First-principles data

MgGaAlSe2STe (P1) was studied in SCAN+rVV10, where its formation energy referenced to the P1 phases of MgGaAlSe3Te and MgGaAlS3Te equals 2.127 meV atom⁻¹.